With a mean-field microkinetic model on r2SCAN+rVV10//rev-vdW-DF2 (worse than guessing on published processes), we obtain for RuAl-on-RuAl(110) thermal ALD (Al/Ru-terminated starting surface, RuH₂(PF₃)₄ pulse then Al(CH₃)₃ pulse) (doses: 10 Pa for 2 s then 100 Pa for 10 s, with 5 s purges) (remark: this model missed its lab check; growth from the precursor alone may be false; the slab's lower magnetic state isn't used; no growth of RuAl, with solid AlF3 favoured; that may be false, as this functional puts deposition too far uphill) a net growth per cycle of aluminum at a deposition temperature of 100 °C of 0.00 atoms/nm² and a net growth per cycle of ruthenium at a deposition temperature of 100 °C of 0.00 atoms/nm².
With a mean-field microkinetic model on optB88-vdW//rev-vdW-DF2 (worse than guessing on published processes), we obtain for thermal ALD of CuAl2 on Al-terminated θ-CuAl2(001) from Cu(acac)2, then Al(CH3)3, then H2 (doses: 10 Pa for 2 s then 100 Pa for 10 s then 100 Pa for 10 s, with 5 s purges, acac: acetylacetonate) (remark: this model missed its lab check; the precursor already loosens a ligand as it lands; the model has no sink for the precursor's carbon, so any that stays limits growth; saturation is unsure, as dense layers rebuild the surface; no growth of CuAl2, with solid Al2O3 favoured; that may be false, as this functional puts deposition too far uphill) a net growth per cycle of aluminum at a deposition temperature of 100 °C of -0.013 atoms/nm² and a net growth per cycle of copper at a deposition temperature of 100 °C of 0.00 atoms/nm².
Calculations on thermal atomic layer deposition of NiAl on the Al-terminated NiAl(100) surface from Ni(iPr-amd)2, followed by AlCl₃ and then H₂ (doses: 10 Pa for 2 s then 100 Pa for 10 s then 100 Pa for 10 s, with 5 s purges, iPr-amd: N,N'-diisopropylacetamidinate) with a mean-field microkinetic model on optB88-vdW//rev-vdW-DF2 (worse than guessing on published processes) (remark: this model missed its lab check; the model has no sink for the precursor's carbon, so any that stays limits growth; no growth of NiAl, with solid C favoured; that may be false, as this functional puts deposition too far uphill) yield a net growth per cycle of aluminum at a deposition temperature of 400 °C of 0.00 atoms/nm² and a net growth per cycle of nickel at a deposition temperature of 400 °C of 0.0053 atoms/nm².